First-principles data

According to LAK, hexagonal Ag<sub>7</sub>PtPd (P-6) (remark: doubtful: it includes the strain energy of another functional's geometry) has an enthalpy of mixing ΔH<sub>mix</sub> from the P-62m end members Pd<sub>2</sub>Ag<sub>7</sub> and Pt<sub>2</sub>Ag<sub>7</sub> of -0.549 meV atom⁻¹.